{"compound": "In2TeSe", "space_group": "R3m", "method": "PBE+D3", "bulk modulus B [GPa]": 23}
{"compound": "rock-salt TiN", "space_group": "Fm-3m", "system": "-3% uniaxial strain along [001]", "method": "LDA", "near-Fermi-level density of states (DOS, window half-width ≈ 0.2 eV) [states/eV per atom]": 0.381, "average Fermi velocity [10⁵ m/s]": 7.624, "strain energy E_s [meV per atom]": 19.55, "uniaxial stress (tension positive) [GPa]": -23.49}
{"compound": "PtCoSi4", "space_group": "R-3m", "method": "MACE-MPA-0 (machine-learned potential)", "E_form [eV per atom]": -0.5}
{"compound": "TaNb2VO10", "space_group": "Pm", "system": "at p = 1.5 GPa", "method": "PBE", "atomic volume [Å³/atom]": 13}
{"compound": "W7Mo", "space_group": "C2/m", "system": "+1.6% [010] uniaxial strain, lateral dimensions fixed", "method": "SevenNet-l3i5 (machine-learned potential)", "strain energy E_s [meV per atom]": 5.356, "uniaxial stress (tension positive) [GPa]": 6.530}
{"compound": "C54 TiSi2", "space_group": "Fddd", "system": "-1% (001) biaxial strain", "method": "LDA", "distance from Ti to its farthest first-shell neighbor [Å]": 2.708, "out-of-plane strain ε_⊥ for the (001) orientation [%]": 0.286}
{"compound": "NbW3SSe7", "space_group": "P3m1", "system": "+2% uniaxial strain along [1-100], other dimensions held", "method": "PBE", "near-Fermi-level density of states (DOS, window half-width ≈ 0.4 eV) [states/eV per atom]": 0.208}
{"compound": "Sr2ZrTiO6", "space_group": "P4/mmm", "method": "PBE", "remark": "doubtful: it includes the strain energy of another functional's geometry", "E_form [eV per atom]": -3.2}
{"compound": "TiVO4", "space_group": "P21/m", "system": "-3% (100) biaxial strain", "method": "PBE+U", "largest local spin magnetic moment μ_spin [μ_B]": 1.004}
{"compound": "TiNbCN", "space_group": "P3m1", "method": "PET-OMat-S (machine-learned potential)", "remark": "without LO-TO splitting", "highest phonon wavenumber at q = 0 (without LO–TO splitting) [cm^-1]": 660}
{"compound": "Hg2TeS", "space_group": "Imma", "method": "PBE", "crystal density [g/cc]": 5.151, "average nearest-neighbor distance ⟨d_NN⟩ [Å]": 2.515, "lattice parameter a [Å]": 7.251, "unit-cell parameter b [Å]": 7.370, "c-axis length [Å]": 13.53, "mean first-shell distance at the Hg site [Å]": 3.929}
{"compound": "HfCoNiSi2", "space_group": "I-4m2", "system": "+2.4% (110) biaxial strain", "method": "PET-OMat-S (machine-learned potential)", "strain energy E_s [meV per atom]": 15.89, "mean in-plane normal stress in the tension-positive convention [GPa]": 7.711}
{"compound": "W2S3Se", "system": "sheet, +4% uniaxial strain along the shortest lattice vector, other dimensions fixed", "method": "LDA", "remark": "doubtful", "ionisation energy [eV]": 5.4}
{"compound": "Ge3Si", "space_group": "P-6m2", "method": "r2SCAN", "E_form [eV per atom]": 0.0}
{"compound": "PdAuSn8", "space_group": "C222", "system": "-1.5% biaxial strain in the (001) plane", "method": "PBEsol", "lattice parameter a [Å]": 6.404, "unit-cell parameter b [Å]": 11.41, "c-axis length [Å]": 6.517, "crystal density [g/cc]": 8.743, "average nearest-neighbor distance ⟨d_NN⟩ [Å]": 2.787, "shortest Sn nearest-neighbour distance [Å]": 2.778}
{"compound": "Fe4Co3Pt", "space_group": "Cmmm", "method": "LDA", "remark": "doubtful: it includes the strain energy of another functional's geometry", "E_form [eV per atom]": 0.1}
{"compound": "Ti2Si3C5", "space_group": "R3m", "system": "+1.6% uniaxial strain along [1-100]", "method": "r2SCAN", "strain energy E_s [meV per atom]": 3.002, "uniaxial stress (tension positive) [GPa]": 5.350}
{"compound": "Au3Cl2Br", "space_group": "I4/mmm", "method": "r2SCAN", "remark": "doubtful: it includes the strain energy of another functional's geometry", "E_form [eV per atom]": 0.1}
{"compound": "Ga2PAs", "space_group": "Ima2", "method": "MACE-MPA-0 (machine-learned potential)", "atomic volume [Å³/atom]": 22}
{"compound": "PdMn", "space_group": "P4/mmm", "system": "on the lattice of NiMn", "method": "LDA", "remark": "doubtful", "average Fermi velocity [10⁵ m/s]": 3.846}
{"compound": "InGaPAs", "space_group": "P3m1", "system": "+2% (0001) biaxial strain", "method": "PBE", "strain energy E_s [meV per atom]": 7.580, "mean in-plane normal stress in the tension-positive convention [GPa]": 2.401}
{"compound": "In3GaN2As2", "space_group": "P3m1", "method": "MACE-MPA-0 (machine-learned potential)", "remark": "without LO-TO splitting", "highest phonon wavenumber at q = 0 (without LO–TO splitting) [cm^-1]": 506}
{"compound": "W5Ni", "space_group": "Cmmm", "system": "at p = 7.5 GPa", "method": "PW91", "near-Fermi-level density of states (DOS, window half-width ≈ 0.2 eV) [states/eV per atom]": 0.783}
{"compound": "NiRhCo2", "space_group": "R-3m", "method": "RPBE", "remark": "doubtful: it includes the strain energy of another functional's geometry", "E_form [eV per atom]": 0.1}